Simulation summary

Within PBE+D3(BJ), S2Se2SnTi [C2/m, no. 12] (under uniaxial strain of +3% in the [010] direction, other dimensions fixed) is found to have an average distance from each atom to its closest neighbor of 2.540 angstrom, a minimum distance from S to its nearest neighbors of 2.475 angstrom and a longest S–neighbour distance in the first coordination sphere of 2.624 angstrom. Pb2W [P6_222, no. 180] (using the WSn2 cell parameters) was studied in GGA-PBE, where its average distance from each atom to its closest neighbor equals 2.922 angstrom and its average distance from the Pb site to its 10 nearest neighbors equals 2.991 angstrom.